First-principles data

ordered PbGe0.5Sn0.5 (space group P-4m2) was studied in DFT-LDA, where its E_f equals 0.18 eV per atom. Within GGA-PBEsol, BaAl2Ga2 (space group Fmmm) (SL with (m, n) = (3, 3)) is found to have an E_f of -0.36 eV per atom. Within PET-MAD-S 1.6 (machine-learned potential), K2PtSeS (space group Pmmm) (SL with (m, n) = (1, 1)) is found to have an E_f of -1.11 eV per atom. AgAlSeS (space group P-4) (SL with (m, n) = (2, 2)) was studied in r²SCAN (remark: doubtful: it includes the strain energy of another functional's geometry), where its E_f equals -0.82 eV per atom. Within GGA-PBE, ordered HgTe0.5Se0.5 (space group P3m1) (remark: doubtful: it includes the strain energy of another functional's geometry) is found to have an E_f of -0.15 eV per atom. Within DFT-LDA, VCrMo2N4 (space group P-3m1) (1 + 1 superlattice) (remark: doubtful: it includes the strain energy of another functional's geometry) is found to have an E_f of -1.01 eV per atom. Cd2Sn2SSe2Te (space group Pmm2) (4 + 4 superlattice) was studied in MACE-MPA-0 (machine-learned potential), where its E_f equals -0.41 eV per atom. Ta4MoWCo2 (space group P4/nmm) (SL with (m, n) = (2, 2)) was studied in PET-OMat-S (machine-learned potential), where its E_f equals -0.10 eV per atom. Within r²SCAN, Ru4Zn2SnGe (space group P4/mmm) (SL with (m, n) = (3, 3)) is found to have an E_f of -0.04 eV per atom. Cd4SSe2Te (space group Pmmm) was studied in LAK (remark: doubtful: it includes the strain energy of another functional's geometry), where its E_f equals -0.58 eV per atom. Within r²SCAN, a sheet of Bi2Se2Te (remark: doubtful: it includes the strain energy of another functional's geometry) is found to have an E_f of -0.32 eV per atom. NiPtPd2Si4 (space group Pm) (SL with (m, n) = (1, 1)) was studied in MACE-MPA-0 (machine-learned potential), where its E_f equals -0.57 eV per atom. Within WC, ZrTiSi2 (space group P21/m) (2 + 2 superlattice) (remark: doubtful: it includes the strain energy of another functional's geometry) is found to have an E_f of -0.88 eV per atom. Within DFT-LDA, In2AlPSb2 (space group I-4m2) is found to have an E_f of -0.13 eV per atom. Within GGA-PBE, HfZrTiSnO8 (space group C222) (SL with (m, n) = (2, 2)) (remark: doubtful: it includes the strain energy of another functional's geometry) is found to have an E_f of -2.85 eV per atom. Within LAK, TiGeSi (space group F222) (remark: doubtful: it includes the strain energy of another functional's geometry) is found to have an E_f of -0.31 eV per atom. Within GGA-PBEsol, ZrTiNbN3 (space group P3m1) is found to have an E_f of -1.66 eV per atom. Ti2MoWSe2S2 (space group P3m1) (SL with (m, n) = (1, 1)) was studied in GGA-PBEsol, where its E_f equals -0.74 eV per atom. Sn6SiGe (space group P-4m2) (1 + 1 superlattice) was studied in PET-MAD-S 1.6 (machine-learned potential), where its E_f equals 0.07 eV per atom. Within PBE+D3(BJ), a two-dimensional structure of tin disulfide (SnS2) is found to have an E_f of -0.48 eV per atom. Within MACE-MPA-0 (machine-learned potential), Sc2ZrAs2SeS (space group Pmm2) (SL with (m, n) = (2, 2)) is found to have an E_f of -1.27 eV per atom. A two-dimensional structure of iridium oxide (IrO2) was studied in r2SCAN+rVV10 (remark: doubtful: it includes the strain energy of another functional's geometry), where its E_f equals -0.59 eV per atom. Within GGA-PBEsol, HfZrTi2Si2Ge2 (space group Pm) (1 + 1 superlattice) (remark: doubtful: it includes the strain energy of another functional's geometry) is found to have an E_f of -0.81 eV per atom. Y6AlGaC2 (space group R-3m) (SL with (m, n) = (2, 2)) was studied in GGA-PBEsol, where its E_f equals -0.49 eV per atom.